First-principles data

We ran LDA on InSbSeTe2 (R3m) (+1.5% uniaxial strain along [1-100], other dimensions held) and found that its energy relative to the unstrained cell is 1.656 meV/atom and its uniaxial stress, positive in tension is 1.216 GPa.

We ran PBEsol on MoSn₂ (P6₂22) (+0.8% biaxial strain in the (0001) plane) and found that its energy relative to the unstrained cell is 1.901 meV/atom and its mean in-plane stress, positive in tension is 1.960 GPa.

We ran PET-OMat-S (machine-learned potential) on LuYCo₄ (F4̄3m) (-1% uniaxial strain along [110]) and found that its energy relative to the unstrained cell is 0.374 meV/atom and its uniaxial stress, positive in tension is -0.813 GPa.

We ran PBE+D3(BJ) on β-GaSe (P63/mmc) (+2% biaxial strain in the (0001) plane, other dimensions held) and found that its energy relative to the unstrained cell is 6.425 meV/atom and its mean in-plane stress, positive in tension is 2.141 GPa.

We ran PET-MAD-S 1.6 (machine-learned potential) on Ga₅InN₆ (P3m1) (+0.5% biaxial strain in the (0001) plane) and found that its energy relative to the unstrained cell is 0.740 meV/atom and its mean in-plane stress, positive in tension is 1.920 GPa.

When Sc₇InN₈ (C2/m) (+1% biaxial strain in the (010) plane) is calculated with PET-MAD-S 1.6 (machine-learned potential), the energy relative to the unstrained cell is 3.166 meV/atom and the mean in-plane stress, positive in tension is 4.320 GPa.

We ran RPBE on B3 ZnO (-1% biaxial strain in the (111) plane) and found that its energy relative to the unstrained cell is 1.932 meV/atom and its mean in-plane stress, positive in tension is -2.238 GPa.

When w-BN (P6₃mc) (-2.4% uniaxial strain along [1-100]) is calculated with PET-OMAD-S (machine-learned potential), the energy relative to the unstrained cell is 9.394 meV/atom and the uniaxial stress, positive in tension is -21.61 GPa.